Computed values

At the HSE06 level, the Hf3Ir2Mn (110) surface [#123] (6.9 Å film) shows a net spin moment of 0.46 μB/atom.
According to vdW-DF, chlorine replacing oxygen (site 2 of 3) in Ba2Ir3O8 [#12] (1 in 16) (remark: doubtful: it includes the strain energy of another functional's geometry) has a substitutional energy of 1.27 eV.